undercoordinated Si atom with three O neighbours near the interface in model 3 of SiO$_2$ on Si(001), 3.6 Å into the amorphous SiO2 from interface 2, total charge 0, reaction: Si• + H2S → Si-SH + H by r2SCAN+rVV10 (remark: one path at one site in one model; not checked against measurements) -> IS energy referenced to the separated reactants, neutral dangling bond and gas-phase H$_2$S -0.44 eV, E$_{TS}$ − E(DB⁰) − E(H$_2$S, gas) -0.29 eV, relative energy of the final state (zero: separated neutral dangling bond and H$_2$S gas molecule) -0.38 eV
ZB GaAs, pair made of gallium on the arsenic site and a substitutional nitrogen impurity at the arsenic site (Ga$_\text{As}$–N$_\text{As}$), charge -1, spin 1/2, about C1 symmetry, nucleus: Ga with 1 Ga at 2.45 Å and 3 As at 2.47 to 2.50 Å, 2.45 Å from the atom with the most spin by r2SCAN on HSE06 geometries -> N↑ − N↓ in the atom's Voronoi cell 0.064 electrons